Computed values

* dissociation of adsorbed HCN into adsorbed CN and H on Rh(100): rev-vdW-DF2 breaking C-H bond distance at the TS 1.50 Å, transition-state imaginary-mode wavenumber with immobile slab atoms, sign dropped 765 cm⁻¹, Bader charge on the adsorbate in the transition state (net) -0.60 e, ΔE_ZPE‡ for the forward reaction -0.13 eV
* rutile TiO2 with 2 In for Ti and 1 O vacancy in 24 formula units, lowest arrangement found, stress-free, space group P1, the ideal rutile cell's axes a ≤ b, single domain at 0 K and fixed strain: DFT-LDA (remark: the same calculation in r2SCAN+rVV10 missed its lab check; the rutile cell can't hold a distortion that may lower it; the cell is polar, so this may be a frozen ferroelectric's response; undoped rutile TiO2 comes out much too soft) εr along c between E = −1 and +1 MV/cm 211, P(1 MV/cm) − P(0) along c in the stiffer sense 17.46 μC/cm2, dielectric energy density at 1 MV/cm along the stiffer of the ±c directions 8.05 J/cm³, field-induced polarisation along c at 1 MV/cm, softer sense 19.79 μC/cm2, electrostatic energy density stored under a field of 1 MV/cm applied in the softer sense of the c axis 9.52 J/cm³
* amorphous In-Ga-Zn oxide (In:Ga:Zn = 4:1:1), O atom (bonded to 2 In and 1 Ga; 1.60 Å from the defect) at interstitial H (charge +1; as a hydroxyl; nearest metals In at 2.5 Å, In at 2.6 Å, In at 2.6 Å, In at 2.7 Å and Ga at 2.8 Å): HSE06 on r2SCAN geometries (remark: such values missed their lab check; a learned potential made the glass) C_Q(¹⁷O) 2.79 MHz
* bare molybdenum (110) substrate, band of the antisymmetric Mo-N stretch of N bonded to two C and two Mo (mixed with the skeletal bend at N bonded to two C and two Mo; one mode per cell) at the reacting site before the step NMe2* → MeN=CH2* + H* (earlier: NMe2 is adsorbed alone), cell covering 1.1 square nanometres: r2SCAN+rVV10 average length of the bonds undergoing the stretching vibration 2.202 Å, longitudinal Cartesian force constant between the bonded atoms 5.6 eV/Å², fraction of the band's vibrational character from the assigned motion 41 %